Simulation summary

Crystal  Space group  Functional  Result
TiV<sub>5</sub>Al<sub>2</sub>C<sub>4</sub>  P3m1, trigonal  r²SCAN  formation energy per atom -0.69 eV atom⁻¹
HfSn<sub>3</sub>S<sub>7</sub>Se  R3m, rhombohedral  GGA-PBEsol  cell volume per atom 23.5 Å^3/atom
TaWS3Se  P3m1  r2SCAN+D3(BJ)  N(E) within ~0.2 eV of E<sub>F</sub> 0.406 states/eV per atom
CsAg2YCl6  R-3  r²SCAN  formation energy per atom -1.79 eV atom⁻¹
PdInSn  P4<sub>2</sub>/mmc, tetragonal  PET-MAD-S 1.6 (machine-learned potential)  C<sub>44</sub> 28.81 GPa; Poisson's ratio (Hill) 0.344; isotropic aggregate V<sub>P</sub> 3.695 km/s; polycrystalline shear wave velocity 1.801 km/s; Debye temperature derived from elastic moduli 214.8 K
Ti<sub>2</sub>CuSn  P4/mmm, tetragonal  SevenNet-l3i5 (machine-learned potential)  frequency of the lowest Γ-point optical mode (negative values denote imaginary frequencies) 107.5 1/cm
BeAl<sub>2</sub>Te<sub>3</sub>Se  P1, triclinic  r²SCAN  calculated bandgap 2.11 eV
Ga4TeSeS2  Cm  r2SCAN+D3(BJ)  lattice parameter along the a axis 16.44 Å; length of lattice vector b 3.768 Å; lattice constant c 6.478 Å; mass per unit volume 4.574 g/cc; ⟨d<sub>NN</sub>⟩ 2.395 Å; cell angle beta (conventional cell) 95.85 deg